Simulation summary

Q: What does r2SCAN with spin–orbit coupling give for electrons in Ga4AsP3 (P-43m)?
A: The S (300 K, doping 1e+18 cm⁻³) is -356 μV/K, the S (300 K, doping 1e+19 cm⁻³) is -174 μV/K, the S (300 K, doping 1e+20 cm⁻³) is -83 μV/K and the S (300 K, doping 1e+21 cm⁻³) is -59 μV/K.

Q: What does r2SCAN meta-GGA give for CuSO4 (Pnma) (at 600 K)?
A: The ω at 50% κ_ph accumulation is 64 cm-1 and the ω at 90% κ_ph accumulation is 291 cm-1.